Simulation summary

## Ba1 Na1 O9 P3 (space group P-1, triclinic)
r2SCAN+rVV10 results
enthalpy of formation: -2.65 eV atom⁻¹

## Na3 Ni2 O5 (space group P-1, triclinic)
r2SCAN+U results
enthalpy of formation: -1.32 eV atom⁻¹

## Ag1 Ca2 Zn3 (space group Cm, monoclinic)
DFT-r2SCAN results
enthalpy of formation: -0.31 eV atom⁻¹

## Br1 Cl3 Mo1 (space group C2/m, monoclinic)
r2SCAN+D4 results
enthalpy of formation: -1.02 eV atom⁻¹

## brannerite-type MgV2O6 (space group C2/m, monoclinic)
DFT-r2SCAN results
enthalpy of formation: -2.66 eV atom⁻¹
expt.: formation enthalpy = -526.19 kcal/mol (298 K)

## Mo6Co7 (space group R-3m)
DFT-r2SCAN results
enthalpy of formation: 0.08 eV atom⁻¹

## Cs3 In1 O3 (space group P21/c, monoclinic)
DFT-r2SCAN results
enthalpy of formation: -1.53 eV atom⁻¹

## Cu5 Mg1 O8 (space group I-4m2, tetragonal)
r2SCAN+U results
enthalpy of formation: -0.92 eV atom⁻¹

## Mo1 O4 Ta1 (space group Cmmm, orthorhombic)
DFT-r2SCAN results
enthalpy of formation: -2.52 eV atom⁻¹

## SiBCNH3Cl5 (space group P21/m, monoclinic)
DFT-r2SCAN results
enthalpy of formation: -0.90 eV atom⁻¹

## Ba4 Ga3 Si1 (space group Pmm2, orthorhombic)
DFT-r2SCAN results
enthalpy of formation: -0.47 eV atom⁻¹

## Al1 Fe3 Mn2 (space group P2/m, monoclinic)
DFT-PBEsol results
enthalpy of formation: -0.04 eV atom⁻¹

## Mn1 Os1 (space group Pm-3m, cubic)
DFT-r2SCAN results
enthalpy of formation: -0.05 eV atom⁻¹

## CuNbO3 (space group C2/m)
DFT-r2SCAN results
enthalpy of formation: -2.14 eV atom⁻¹

## Au2 Ti1 (space group I4/mmm, tetragonal)
DFT-r2SCAN results
enthalpy of formation: -0.48 eV atom⁻¹

## Mo1 Ti2 Tl1 (space group P4/mmm, tetragonal)
DFT-r2SCAN results
enthalpy of formation: -0.14 eV atom⁻¹